hydroxylated wurtzite ZnO(0001), with 5.6 bridging OH per nm², O atom (in HO2; bonded to O, and to Zn of the surface; accepting an H bond from O) of reacted H2O2 (split into HO2 (on Zn) and H (on O)), coverage 0.92 per nm²
functional: r2SCAN ΔSCF on r2SCAN+rVV10 geometries
remark: the slab has an unscreened polarization field; other products may be lower; less sure, as electrons probably drifted into a level that the hole pulls down
relaxation contribution to the O 1s chemical shift with respect to the substrate peak: 0.75 eV

YAG (yttrium aluminium garnet) (Ia-3d), Cu_Y
functional: DD-RSH-CAM
remark: this charge state isn't settled
shortest Cu–O separation, defect charge +4: 1.92 Å
off-centre displacement of the Cu atom at charge +4: 0.68 Å
shortest Cu–O separation, defect charge +3: 1.96 Å
off-centre displacement of the Cu atom at charge +3: 0.77 Å
shortest Cu–O separation, defect charge +1: 1.90 Å
off-centre displacement of the Cu atom at charge +1: 0.88 Å

OsSi (osmium monosilicide) (Pm-3m), freestanding 3.95-nm-thick (110)-oriented thin film, 19 atomic layers thick, [1-10] transport direction, T = 300 K
functional: PBEsol on rescaled r2SCAN geometries
remark: not checked against measurements
ballistic-limit G/W (chemical potential shift Δμ = -0.2 eV): 22.6 G₀/nm
ballistic-limit G/W (chemical potential shift Δμ = -0.1 eV): 21.3 G₀/nm
ballistic-limit G/W (chemical potential shift Δμ = +0.1 eV): 18.6 G₀/nm
ballistic-limit G/W (chemical potential shift Δμ = +0.2 eV): 19.3 G₀/nm

hexagonal lanthanum sesquioxide (P-3m1), V_O-Si_La associate, charge +1, at a 4-fold site of O, C1 but nearly Cs symmetry, local vibrational mode: the highest of 3
functional: HSE06 at r2SCAN's lattice
remark: its lab check passed, but had no case like this
harmonic frequency ω: 707 cm⁻¹

amorphous Ga-Zn oxide (Ga:Zn = 5:1), O atom (bonded to 3 Ga; 2.66 Å from the defect) at an O vacancy holding one H (charge +1; as H on metal; the missing O was bonded to 2 Ga and 1 Zn; nearest metals Ga at 1.8 Å, Ga at 2.2 Å, Zn at 2.4 Å, Ga at 2.9 Å and Ga at 3.1 Å)
functional: LAK on r2SCAN geometries
remark: such values missed their lab check; a learned potential made the glass
NQCC C_Q for ¹⁷O: 5.04 MHz

near-interface hydrogen interstitial in Al2O3/4H-SiC(0001), 0.2 Å into the amorphous Al2O3 from interface 2, the C face, (000-1), of 4H-SiC against Al2O3, bonded to 1 C at charge +1, bonded to 1 C at charge -1, Fermi level at the VBM of 4H-SiC, against H2 molecules
functional: DFT-r2SCAN
remark: one site in one model; includes a wider rearrangement of the stack; not converged with the cell's size; not checked against measurements
defect formation energy in charge state +1: -1.10 eV
defect formation energy in charge state -1: -0.99 eV

Ca and Hf co-doped wurtzite AlN (8.33% and 8.33% of cation sites, respectively), biaxially strained (+2%) (0001) film, single Al40Ca4Hf4N48 SQS, coherent polarization reversal through the layered hexagonal phase
functional: r2SCAN+rVV10
remark: this method missed its lab check; real films switch at far lower fields
ideal coercive field from the steepest point of the switching energy profile, forward: 23.4 MV/cm
ideal coercive field from the steepest point of the switching energy profile, backward: 22.5 MV/cm

zinc-blende indium monoarsenide (F-43m), Zn_i, charge state +2
functional: DFT-HSE06
Zn–As distance to the 4 nearest As neighbors: 2.61 Å
harmonic zinc–arsenic stretch constant for the 4 closest arsenic atoms: 1.6 eV/Å²
Zn–In distance to the 6 nearest In neighbors: 3.17 Å
harmonic zinc–indium stretch constant for the 6 closest indium atoms: 1.3 eV/Å²

cubic diamond (carbon), Sc_C, charge 0, spin 1/2, about Cs symmetry, nucleus: C with 4 C at 1.49 to 1.58 Å and 1 Sc at 2.45 Å, 1.49 Å from the atom with the most spin, mean of 4 alike
functional: r2SCAN on HSE06 geometries
remark: in a test radical the isotropic part was over 25% off the all-electron value
A_iso(¹³C): -11.7 MHz
anisotropic ¹³C HFC A_aniso (A∥ = A_iso + 2A_aniso): 1.49 MHz

quartz-type germanium(IV) oxide, migration of the Be interstitial, path: the lowest for long-range travel along one line, charge +2
functional: DFT-HSE06
remark: not checked against measurements
diffusion barrier: 0.48 eV
pressure derivative of the migration barrier, dE_m/dP: 1.8 Å³
strain derivative of the migration barrier for biaxial strain in the (001) plane (tensile positive): -11 meV/%
lower limit over orientations of the slope of hopping barrier versus tensile strain, uniaxial loading along [100]: -12 meV/%
upper limit over orientations of the slope of hopping barrier versus tensile strain, uniaxial loading along [100]: 5 meV/%

amorphous In-Ga-Zn oxide (In:Ga:Zn = 2:3:1), O atom (of a hydroxyl; neighbours Ga at 1.89 Å (which has 5 O), In at 2.10 Å (6 O), Zn at 2.27 Å (5 O); H at 0.990 Å; 0.99 Å from the defect) at interstitial H (charge +1; as a hydroxyl; nearest metals Ga at 2.4 Å, Ga at 2.5 Å, Ga at 2.6 Å, In at 2.8 Å and Zn at 2.8 Å)
functional: LAK on r2SCAN geometries
remark: such values missed their lab check; a learned potential made the glass
NQCC C_Q for ¹⁷O: -5.16 MHz
asymmetry parameter of the nuclear quadrupole interaction: 0.54

reaction Al(CH3CH(CH2)CH3)I* → AlI* + CH3CH(CH2)CH3* on Al/Cu-terminated θ-CuAl2(101)
functional: rev-vdW-DF2
remark: this method puts whole depositions too far uphill
ΔEr (each adsorbed species calculated separately): 0.16 eV

•Si≡O3 defect near the interface of SiO2 on Si-strained Si0.75Ge0.25(110), 4.3 Å into the amorphous SiO2 from interface 2, total charge 0, reaction: Si• + HCl → Si-Cl + H
functional: DFT-r2SCAN
remark: one path at one site in one model; an end point may not be fully relaxed; a higher saddle may be missing; not checked against measurements
energy barrier from the initial state to the transition state: 0.66 eV
activation energy of the reverse reaction: 1.49 eV

hydroxylated anatase-phase TiO2 (001), terminal OH site density 4.7 per nm², reaction O-Ti(OiPr)3* → O-TiH(OiPr)2* + Me2C=O (β-hydride elimination; following O-H* + Ti(OiPr)4 → O-Ti(OiPr)3* + iPrOH; the grafted Ti is bonded to one O and one OH of the surface), in-plane supercell area 1.28 nm²
functional: HSE06-D3(BJ)//r2SCAN+rVV10
remark: not checked against measurements; the path ends above the lowest product, and the step's own rise may be far lower; the saddle may be that of another motion
overall activation energy, largest rise from any state to a later one, with desorption included: 2.63 eV

Ca/Si co-substituted GaN in the layered hexagonal phase, kept flat, with cation-site fractions of 8.33% and 8.33%, respectively, in-plane cell vectors of the wurtzite phase's (0001) plane scaled by -2% biaxial strain, one special quasi-random Ga40Ca4Si4N48 cell
functional: DFT-r2SCAN
remark: not checked against measurements
energy referenced to the wurtzite film: 616.3 meV per formula unit

diamond cubic elemental silicon (Fd-3m), Te_Si-Bi_Si associate, net magnetization 1 μB (q = +2), 0 μB (q = +1)
functional: DFT-r2SCAN
remark: one charge is never the lowest (negative U); it has rearranged away from the named sites; the pair isn't bound at some charges; other motions may carry the capture; one charge would lose its carrier to a band; from an extrapolated curve; such barriers missed their lab check, and real ones can be far lower
Marcus barrier for electron capture in charge state +2: 0.19 eV